Li2CuAuTe2 (P-4m2) by DFT (r2SCAN) → formation energy -0.46 eV atom⁻¹
Fe2O2Br (Immm, #71) by r²SCAN+rVV10 → maximum magnetic moment on an individual atom 3.45 μB, magnetisation μ0M 0.00 T, absolute spin polarisation at the Fermi level 0.0 %, energy gain of the FM state over the most stable alternative spin configuration -133 meV per magnetic atom
Li3AsF6 (P-1) by DFT (r2SCAN) → formation energy -2.77 eV atom⁻¹
ThI3F (C2/m, #12) by rev-vdW-DF2 → formation energy -1.98 eV atom⁻¹
TaSb2 (C2/m) by DFT (PBE) → density ρ 10.21 g/cc, cohesive energy per atom 4.65 eV atom⁻¹, N(EF) 0.13 per eV per atom
TlMn2OF5 (I222, #23) by r²SCAN+U → maximum magnetic moment on an individual atom 3.15 μB, magnetisation μ0M 0.00 T, energy gain of the FM state over the most stable alternative spin configuration -22 meV per magnetic atom
Y3AlO6 (Cmc21, #36) by hybrid DFT (HSE06) → calculated energy gap 6.11 eV
Tl2Pb6Te7 (Fm-3m, #225) by r²SCAN+rVV10 → formation energy -0.30 eV atom⁻¹
ordered GeTe0.5S0.5 (Pmc21, #26) by DFT (PBE) → net magnetic moment μ 0.00 μ_B/atom
KCr2SbO6 (P6322, #182) by DFT (r2SCAN) → V/N 15.2 Å3/atom
NiTa2Se2S3 (Cmcm) by hybrid DFT (HSE06) → calculated energy gap 0.29 eV
Cs2TeF6 (R3m) by DFT (r2SCAN) → density ρ 4.04 g/cc, cohesive energy per atom 3.59 eV atom⁻¹
Mn4Ir6P (I4/mmm, #139) by DFT (r2SCAN) → V/N 13.9 Å3/atom
half-Heusler MgPdSb (F-43m) by DFT (PBE) → formation energy -0.62 eV atom⁻¹
SrZn2 (P4/nmm) by DFT (r2SCAN) → net magnetic moment μ 0.00 μ_B/atom
NiCl2 (Fd-3m, #227) by DFT (PBE) → formation energy -0.67 eV atom⁻¹; vs measured: NiCl2 (R-3m): formation enthalpy -305.33 kJ/mol (298.15 K)
RbTlBr3 (P21/m, #11) by r²SCAN+rVV10 → formation energy -1.17 eV atom⁻¹
AgMnO2 (C2/m, #12), double counting: following, kelvin: 600 by PBEsol+DMFT at 600 K → magnetic-ion share of the DMFT DOS at the gap edge where that share is smaller (0 if gapless or if a wide band sets the gap) 38 %
YRhSi (P4/nmm, #129) by DFT (r2SCAN) → formation energy -1.07 eV atom⁻¹
CuWO3F2 (P21/m, #11) by DFT (r2SCAN) → net magnetic moment μ 0.00 μ_B/atom
NiRuO3(OH) (Pm) by r²SCAN+U → formation energy -1.11 eV atom⁻¹
CePtBi (F-43m) by DFT (r2SCAN) → formation energy -1.12 eV atom⁻¹
Ho3NiGe2 (Pnma, #62) by DFT (r2SCAN) → formation energy -0.90 eV atom⁻¹
LiAg2FeF6 (Fm-3m, #225) by r²SCAN+U → density ρ 5.52 g/cc, decomposition energy ΔEd (compound minus competing phases) 15 meV per atom
Pb2Mg5Se7 (C2/m, #12) by r²SCAN+rVV10 → formation energy -1.20 eV atom⁻¹
K2TeSe (P3m1) by r²SCAN+rVV10 → density ρ 3.15 g/cc, decomposition energy ΔEd (compound minus competing phases) 36 meV per atom, cohesive energy per atom 2.80 eV atom⁻¹
InGa2Al2Sb5 (C2, #5) by hybrid DFT (HSE06) → calculated direct band gap 1.23 eV
LuCu5S4 (C2/c, #15) by DFT (PBE) → formation energy -0.59 eV atom⁻¹
CoFeVO5 (C2/c, #15), transition: Néel by r²SCAN+U fit to orders, Monte Carlo → Néel temperature TN from a fit to the energies of magnetic orderings 216 K
Y4Pd3 (C2/m, #12) by DFT (r2SCAN) → density ρ 6.66 g/cc, decomposition energy ΔEd (compound minus competing phases) -2 meV per atom, cohesive energy per atom 4.91 eV atom⁻¹, N(EF) 0.67 per eV per atom
Y2Co7B3 (P6/mmm) by DFT (r2SCAN) (remark: the magnetic order is undecided) → maximum magnetic moment on an individual atom 1.95 μB, magnetisation μ0M 0.48 T, absolute spin polarisation at the Fermi level 61 %; vs measured: ordered moment 1.66 μB (for Co, Co 2c site, neutron diffraction), saturation moment per atom 0.11 μB
K2CoSnO4 (I-4, #82) by r²SCAN+U → calculated direct band gap 1.87 eV